Heusler Co2MnSb (Fm-3m) / r²SCAN (remark: without LO-TO splitting) / highest phonon wavenumber at q = 0 (without LO–TO splitting): 240 cm-1
NiRh$_{2}$S$_{4}$ (Fd$\bar{3}$m, cubic) / r²SCAN (remark: without LO-TO splitting) / highest phonon wavenumber at q = 0 (without LO–TO splitting): 370 cm-1
BaHfSe$_{2}$S (P4/mmm, tetragonal) / r2SCAN+rVV10 (remark: has imaginary modes; without LO-TO splitting) / highest phonon wavenumber at q = 0 (without LO–TO splitting): 327 cm-1
jeremejevite (Al$_{6}$(BO$_{3}$)$_{5}$F$_{3}$) / r²SCAN (remark: without LO-TO splitting) / highest phonon wavenumber at q = 0 (without LO–TO splitting): 1452 cm-1